Simulation summary

We ran LAK on r2SCAN geometries on an O atom (of a hydroxyl; neighbours Zn at 1.92 Å (which has 4 O), Zn at 1.95 Å (4 O); H at 0.991 Å; 0.99 Å from the defect) at interstitial H (charge +1; as a hydroxyl; nearest metals Zn at 2.5 Å, Zn at 2.5 Å, Zn at 2.6 Å, Zn at 2.8 Å and Zn at 2.9 Å) in amorphous Ga-Zn oxide (Ga:Zn = 1:5) (remark: such values missed their lab check; a learned potential made the glass; includes a lasting rearrangement of the glass) and found that its ¹⁷O quadrupole coupling C_Q (eQV_zz/h) is -5.64 MHz and its asymmetry η_Q of the quadrupole coupling tensor is 0.64.
We ran DFT (PBEsol) on Pca2₁ ZrO2 with 6.25% Sn on the cation sites ((111) film, 0% biaxial strain, one Zr30Sn2O64 SQS) (remark: not checked against measurements) and found that its direction-averaged clamped-strain static permittivity is 26.2, its out-of-plane static dielectric constant at fixed strain is 25.7, its orientationally averaged ε_∞ is 5.50, its static dielectric constant along the long a axis at fixed strain is 22.1, its static dielectric tensor component ε_22 at constant strain is 28.2 and its static dielectric constant parallel to the polarization axis c at constant strain is 28.2.
We ran PBEsol ΔSCF on r2SCAN geometries on a lanthanum–nitrogen defect pair (LaZr–NO) in monoclinic ZrO2 (space group P21/c) (charge 0, on the O site with 4 Zr at 2.15 to 2.27 Å, atom: O with 2 Zr at 1.99 to 2.10 Å and 1 La at 2.29 Å, 2.3 Å from the defect) (remark: such values missed their lab check) and found that its O 1s BE shift referenced to the same crystallographic site in the pristine host is -0.38 eV and its O 1s XPS chemical shift vs. the mean of all oxygen sites in the defect-free crystal is -0.61 eV.
We ran LAK on r2SCAN geometries on cubic In2O3 (space group Ia-3) in which Ce replaces 3.12% of the In atoms (9.5×10²⁰ cm⁻³) (periodically repeated neutral dopants, site with 6 O neighbors and point symmetry 2, r2SCAN lattice constants of the pristine host, no SOC) (remark: not checked against measurements; another form is close in energy, and other methods may prefer it; dopant states pin the Fermi level, so the carrier count is an estimate) and found that its mean energy of the lowest majority-spin Ce f level in the conduction band (above the valence band edge) is 2.69 eV, its bottom of the lowest majority-spin Ce f level in the conduction band (above the valence band edge) is 2.68 eV, its top of the lowest majority-spin Ce f level in the conduction band (above the valence band edge) is 2.70 eV, its filling of the lowest majority-spin Ce f level in the conduction band is 55 % and its share on Ce of the lowest majority-spin Ce f level in the conduction band is 97 %.
When Ti-doped Pbcn Hf0.5Zr0.5O2 (12.5 cat.% Ti) (in-plane lattice fixed to the polar phase's (111) plane at +2% biaxial strain, most stable orientation of this phase, one Hf14Zr14Ti4O64 special quasirandom structure) is calculated with r2SCAN+rVV10, the unit-cell volume per cation site is 35.21 Å3 and the mean in-plane stress (tensile positive) is 2.6 GPa.
When a carbon–magnesium defect pair (CN–MgB) in h-BN (at the measured lattice, charge 0, atom: C with 2 B at 1.47 Å and 1 Mg at 2.11 Å, part of the defect) is calculated with r2SCAN meta-GGA, the net Bader charge on C in the ground state is -1.66 e.
We ran r2SCAN+rVV10 on rescaled r2SCAN geometries on the F–vacancy complex in Pd (space group Fm-3m) (exposed to F2 gas at 1 bar, equilibrium vacancy population, compound formation suppressed) (remark: not checked against measurements; run without spin, though r2SCAN would give the crystal moments; beyond the dilute limit, so only a formal value) and found that its log10 of the fluorine solubility (atoms per host atom) at 100 °C is -0.2, its log10 of the fluorine solubility (atoms per host atom) at 400 °C is -0.9 and its log10 of the fluorine solubility (atoms per host atom) at 800 °C is -1.2.
We ran ωB97M-V//ωB97X-D3(BJ) on the gas-phase oxidative addition IrCl3 + N2H4 → Ir(NH2)2Cl3 and found that its tunneling factor κ from the Eckart model at 100 °C for the triplet pathway's highest transition state is 1, its tunneling factor κ from the Eckart model at 200 °C for the triplet pathway's highest transition state is 1, its tunneling factor κ from the Eckart model at 300 °C for the triplet pathway's highest transition state is 1 and its tunneling factor κ from the Eckart model at 400 °C for the triplet pathway's highest transition state is 1.
We ran LC-ωPBE-D3(BJ)/SMD//B3LYP-D4 on the aqueous cleavage of the Ti-N bond of Ti(OH)3-NH2 (a cluster model of the oxidised surface of a nitride of Ti) by H3PO4 (3 further explicit waters, etchant at 1 mol/L, a path on which the metal first binds the new group) (remark: this method missed its lab check; the change with temperature is unreliable; the metal has fewer neighbors than in many solids, so may react far more easily than its film; the metal may hold too few waters; ωB97M-V's barriers on metals are below measured ones) and found that its lg(k/s⁻¹) per bond from Eyring theory at 80 °C and c(etchant) = 1 mol/L is 6.0 and its lg(k/s⁻¹) per bond from Eyring theory at 160 °C and c(etchant) = 1 mol/L is 7.4.
When an O atom (bonded to 2 Al at 1.78 to 1.83 Å and 1 Ga at 2.17 Å; 2.5 Å from the defect's centre; 0.9 Å into the amorphous Al2O3 from the interface) at an O vacancy (charge 0; 1.0 Å into the amorphous Al2O3 from the interface) in a stack of amorphous Al2O3 on (-201) β-Ga2O3 is calculated with PBEsol ΔSCF on HSE06 geometries (remark: atoms' shifts narrowly missed their lab check; one small model of the interface; the glass has partly ordered), the O 1s core-level shift (CLS) referenced to the same atom in the defect-free cell is -0.14 eV, the initial-state part of the defect-induced O 1s BE shift (same atom, with vs. without the defect) is 0.04 eV and the final-state term of ΔE_B(O 1s) relative to the same atom in the defect-free model is -0.18 eV.
When an indium–yttrium defect pair (InHf–YHf) in baddeleyite-type HfO2 (charge -1, spin 1/2, about C1 symmetry, nucleus: Hf with 7 O at 2.06 to 2.16 Å, 2.1 Å from the atom with the most spin) is calculated with HSE06 hybrid DFT (remark: this charge is never the stable one), the spin-up minus spin-down electron count in the atom's Voronoi cell is -0.017 electrons, the atomic s spin population ρ_s (PAW sphere) is -0.001 electrons, the local p-channel spin population (PAW-sphere projection) is -0.001 electrons and the N_d↑ − N_d↓ in the atom's PAW sphere is -0.017 electrons.
When aqueous-phase Si–H bond breaking induced by the HF2⁻ ion in the Si native-oxide model cluster Si(OSiH3)(SiH3)2–H (with 3 extra explicit water molecules and 1 M etchant, via an associative route) is calculated with PBE0-D3(BJ)/SMD//B3LYP-D4 (remark: this method missed its lab check; no saddle was found, so a constrained structure stands in for it), the Gibbs free energy of the first transition state (Si-F bond formation) relative to the separated reactants at 25 °C is 39.3 kJ mol⁻¹.
We ran RPBE + harmonic transition-state theory on rescaled r2SCAN geometries and vibrations on an extra Cl atom in amorphous W2N (mean over cells, no tunneling) (remark: not checked against measurements; the glass itself settled at a site, which makes this unsure; a cell of the glass isn't fully settled; the settled glass's own saddles weren't calculated, which makes the barrier unsure; a most stable site has a host atom moved to another place, and a lower one may have been missed; an unconverged hop may be higher; the glass itself settled at a saddle, which makes this unsure; leaves out a cell with no converged saddle; for H in metallic glasses such barriers are mostly above the measured ones; a learned potential made the glass; may be off by several orders of magnitude) and found that its log₁₀(D/m² s⁻¹) at 25 °C is -68.5, its log₁₀(D/m² s⁻¹) at 100 °C is -56.2 and its log₁₀(D/m² s⁻¹) at 400 °C is -34.3.
When the reaction NH3(g) + CH3* → NH2* + CH4(g) (exchange with a surface group; the molecule's H atom bonds to the surface group's C atom, and the rest of the molecule stays on the surface) at a surface In atom on otherwise adsorbate-free InN(10-10) surface (co-adsorbed H on an adjacent N, slab supercell with 1.61 nm² surface area per side) is calculated with RPBE//r2SCAN+rVV10 (remark: not checked against measurements; includes a rearrangement after desorption), the E_des of the gaseous product is -0.41 eV.
We ran r2SCAN meta-GGA on an O atom (bonded to 1 In, 1 Ga and 2 Zn; 3.60 Å from the defect) at an O vacancy (charge +2; the missing O was bonded to 1 In, 1 Ga and 2 Zn; nearest metals Zn at 2.1 Å, Zn at 2.3 Å, In at 2.4 Å, Ga at 2.4 Å and Zn at 3.3 Å) in amorphous phase of In-Ga-Zn-O with 2:1:3 cation stoichiometry (remark: not checked against measurements; a learned potential made the glass; without the cell's charged background, about 0.2 eV higher per unit of positive charge; with the core hole its sign may differ) and found that its O 1s binding energy shift without final-state effects, relative to the O average in the defect-free film is -0.03 eV and its change in the atom's initial-state O 1s binding energy on introducing the defect is 0.16 eV.
We ran DFT (PBEsol) on Co/InP(110) (single adatom, bare surface) (remark: the same calculation in r2SCAN+rVV10 missed its lab check on metal adatoms; a lower site was missed; the adatom is metastable, as it's lower once it enters or rearranges the surface; it lies within the top layers, so is no ordinary adatom) and found that its adatom adsorption energy E_ads (gas-phase atom as zero, negative if bound) is -3.782 eV.
We ran r2SCAN meta-GGA on a freestanding 1.28 nm (0001) film of WC (space group P-6m2) (9-atomic-layer slab, W termination on both surfaces, ordered H overlayer adsorbed on the upper one at a coverage of 6.8 atoms/nm²) and found that its relaxed interlayer distance between layers 1 and 2 from the top is 1.358 Å, its relaxed interlayer distance between layers 2 and 3 from the top is 1.443 Å and its relaxed interlayer distance between layers 3 and 4 from the top is 1.408 Å.
We ran HSE06 ΔSCF on r2SCAN geometries on an O atom (neighbours Ga at 1.87 Å (which has 5 O), In at 2.13 Å (6 O), In at 2.20 Å (6 O), In at 2.31 Å (6 O)) in non-crystalline In-Ga oxide of metal composition In:Ga = 1:1 (melt-quench model no. 7, without defects) (remark: not checked against measurements; a learned potential made the glass) and found that its ΔBE(O 1s) relative to the O mean in the defect-free film is -0.11 eV.
When In on Ge's site next to a vacancy of Ge in diamond-cubic Ge (space group Fd-3m) (at the measured lattice, charge -2, spin 1/2, about C2h symmetry, nucleus: Ge with 4 Ge at 2.45 to 2.48 Å, 4.16 Å from the atom with the most spin, mean of 4 alike) is calculated with DD-PBE0 on HSE06 geometries (remark: probably depends on the cell's size; sensitive to the k-mesh; the isotropic part lacks core polarization), the a_iso(⁷³Ge) is -1.70 MHz and the b(⁷³Ge) (hyperfine tensor with A∥ = a + 2b) is -0.68 MHz.
We ran harmonic transition-state theory on RPBE//rev-vdW-DF2 on the reaction [CH3][N]1[SiH2]2[N]([CH3])[C]12[CH3]* → cyclo[C(CH3)N(CH3)SiH2N(CH3)]* on Ni/Si-terminated NiSi(010) (axes b < a < c) (remark: further bonds break past the saddle) and found that its lg(k_rev/s⁻¹) at 300 °C is 8.0.
We ran r2SCAN+rVV10 on rev-vdW-DF2 geometries on an ordered monolayer of the alcohol C12H26O (R-OH → RO* + ½ H2, R = dodecyl) on pristine Co(0001) (3.81 molecules/nm², 1 per cell) (remark: this kind of calculation missed its lab check; such changes were mostly too negative) and found that its work function shift relative to the uncoated surface is -1.91 eV.
We ran r2SCAN meta-GGA on interstitial H near the interface of orthorhombic Hf0.5Zr0.5O2(100) on amorphous Al2O3 (0.2 Å into the orthorhombic Hf0.5Zr0.5O2 from interface 2, bonded to 1 O at charge +1, bonded to 1 Al at charge -1, Fermi level at the VBM of orthorhombic Hf0.5Zr0.5O2, against H2 molecules) (remark: one site in one model; the H stays a proton, with its electrons on the stack's own atoms; not checked against measurements) and found that its formation energy, charge state 0 is 2.09 eV.
We ran r2SCAN+rVV10 on N-covered W(110) at a coverage of 4.7 N atoms/nm², starting from the clean surface (A = 0.85 nm² per surface cell) and found that its avg. Bader partial charge prior to modification, surface W binding 1 added N is -0.07 e, its mean Bader charge of surface W bonded to 1 added N, after modification is 0.39 e, its average backbond length to W before the modification for surface W bound to 1 of the added N (intact backbonds only) is 2.717 Å and its mean W–W back-bond length after modification, intact back bonds of surface W bonded to 1 added N is 2.732 Å.
We ran r2SCAN+rVV10 on the band of the antisymmetric stretch of H bonded to Ru and Si (mixed with the bend of SiH bonded to three Ru; symmetric stretch of H bonded to Ru and Si; one mode per cell) at the reacting site before the step SiH3* → SiH2* + H* (earlier: SiH4 dissociates at its bond to H) on bare Ru(0001) surface (A_cell = 1.0 nm²) (remark: other bonds also changed, which the equation doesn't show) and found that its proportion of the band due to the named motion is 40 %.